Computed values

According to r2SCAN meta-GGA, ZnNb₄C₂S (P6̄m2) has a ΔEf of -0.68 eV per atom.
At the r2SCAN meta-GGA level, Tl₂TcSc₆ (P6̄2m) shows a ΔEf of -0.32 eV per atom.